Simulation summary

[PBEsol] Ge₃MoNi₂ in #26: bulk modulus K = 173 GPa
[r2SCAN] Cl₆NaRb₂Y in #225: bulk modulus K = 23 GPa
[SevenNet-0 (machine-learned potential)] Al₃NiY₃Zn₂ in #189: bulk modulus K = 77 GPa
[PET-OMat-S+D3(BJ) (machine-learned potential)] ordered ZrBr₁.₅Cl₀.₅I₂ in #1: bulk modulus K = 10 GPa
[MEAM (force field)] FeCo6Ni5 in Immm: bulk modulus K = 207 GPa
[PBEsol] La2Ni2Sn in P4/mbm: bulk modulus K = 79 GPa
[PBEsol] AlCr₄Te₈ in #216: bulk modulus K = 40 GPa
[PBEsol] Cr₂LaP₂ in #139: bulk modulus K = 123 GPa
[PET-MAD-S 1.6 (machine-learned potential)] GaSrZn in #44: bulk modulus K = 37 GPa
[MACE-MPA-0 (machine-learned potential)] Co₃IrNi₂Rh₂ in #12: bulk modulus K = 235 GPa
[PBEsol] Ta4NbMo5 in P4/mmm: bulk modulus K = 244 GPa
[PBEsol] CCrNNb in #160: bulk modulus K = 276 GPa